Simulation summary

crystal & case & functional & remark & magnitude of the difference between its faces' vacuum levels [eV] \\
\hline
slab model of the tetragonal Hf0.5Zr0.5O2 (101) surface (P42/nmc, free-standing, 5 cation layers) & indexed using lattice parameters 3.6, 3.6 and 5.2 Å, alternating planes of hafnium and zirconium, uptake of 4 H2O per 45 Å² cell on each face & PBEsol on r2SCAN+rVV10 geometries & not checked against measurements; it may have no barrier to the lower form; sensitive to the arrangement of H; only metastable & 0.02 \\
a free-standing (-111) film of 5 cation layers cut from monoclinic (P21/c) ZrO2 & with 3 NH3 taken up on each face per 44 Å² cell & LDA on r2SCAN+rVV10 geometries & not checked against measurements; sensitive to the arrangement of H & 0.00 \\